{"formula": "TiO2(001) surface", "sg": "Pnma", "case": "slab thickness = 9.0 Å", "xc": "DFT-r2SCAN", "γ_surf [J/m²]": 0.85, "expt.": "TiO2 (rutile, P42/mnm): mean surface energy 2.2 J/m² (surface enthalpy)"}
{"formula": "Sr2InPO6(110) surface", "sg": "Fm-3m", "case": "slab thickness = 8.2 Å", "xc": "PET-OMat-S (machine-learned potential)", "γ_surf [J/m²]": 1.42}
{"formula": "HfCoSi(110) surface", "sg": "F-43m", "case": "slab thickness = 4.1 Å", "xc": "r2SCAN+rVV10", "remark": "doubtful: it includes the strain energy of another functional's geometry", "γ_surf [J/m²]": 2.17}
{"formula": "wolframite NiWO4(001) surface", "case": "slab thickness = 9.8 Å", "xc": "MACE-MPA-0 (machine-learned potential)", "γ_surf [J/m²]": 1.27}